DFT results

MnIrV (P63/mmc) / PBEsol+SOC / calculated band gap 0.0 eV
Y2RuNi (P4/mmm) / HSE06 / DOS within ~0.4 eV of E_F 0.326 states/eV per atom
Rh3BaB2 (P6/mmm), (0001) in-plane biaxial strain of +2% / PBEsol / lowest ω_opt(Γ) (< 0 if imaginary) 78.81 1/cm
Mo5Ta (Cmmm) / rMS-RPBEl / DOS within ~0.2 eV of E_F 0.490 states/eV per atom